r²SCAN+SOC run on Ca3La3Pd4 (space group C2) finished: mean density of states in a window of roughly ±0.4 eV centred on EF = 0.727 states/eV per atom
r2SCAN run on aluminum diboride (AlB₂) (space group No. 191), Pd_Al center, on 1 of 24 sublattice sites finished: mean density of states in a window of roughly ±0.4 eV centred on EF = 0.128 states/eV per atom
r2SCAN run on SrPtCu₄ (space group No. 187), Ca_Sr center, on 1 of 6 sublattice sites finished: energy of substitution = -0.3 eV
HSE12s+SOC run on LaPdGaAl2 (space group Imm2), (100) surface, 8.6 Å film finished: electron work function = 3.9 eV
BEEF-vdW run on Zr₅C₃Sn₂ (space group No. 12), S_C center (site 2 of 2), on 1 of 9 sublattice sites finished: mean density of states in a window of roughly ±0.4 eV centred on EF = 0.388 states/eV per atom
r2SCAN run on In₄Bi₃SbO₈ (space group No. 166) finished: excess enthalpy over a mechanical mixture of R-3m InBiO₂ and R-3m InSbO₂ = -3.652 meV/atom
r2SCAN run on Pb₅SSe₂Te₂ (space group No. 12) finished: directionally averaged hole effective mass (harmonic mean) = 0.157 m₀
HSE06 run on LiAlSe2 (space group I-42d), neutral Al vacancy, 32-atom cell, from the pure elements finished: E_form = 5.4 eV
HSE06 run on PbSnS₂, film with its surfaces parallel to the (10-10) planes, ~8 Å thick ({211} of the parent cubic lattice), outermost Pb replaced by Hg finished: ionisation energy = 4.8 eV
TM run on RbMoTeO₆ (space group No. 149), (11-20) surface plane, 5.3 Å thick film (remark: doubtful: the cell's symmetry or starting geometry may have kept it from a lower structure) finished: electron work function = 4.9 eV
SevenNet-l3i5 (machine-learned potential) run on Hf₃NiSi₃ (space group No. 12), Co_Ni center, on 1 of 6 sublattice sites finished: energy of substitution = 0.0 eV
r2SCAN run on TaMoS₃Se (space group No. 8), nanosheet, 1-layer finished: mean density of states in a window of roughly ±0.2 eV centred on EF = 0.473 states/eV per atom